With r2SCAN on r2SCAN+rVV10 geometries, we obtain for a surface Cu atom (bonded to 9 Cu, and to C and Ni of the adsorbate; 0.1 Å above the adsorbate-free surface's top heavy atom; one of 3 alike) beside intact adsorbed Ni(CO)4 on bare Cu(111) slab (coverage 1.14 × 10¹⁴ cm⁻²) a Bader charge on Cu in the ground state of 0.07 e and a final-state partial charge on Cu from Bader analysis, including the charge of the core hole of 0.54 e.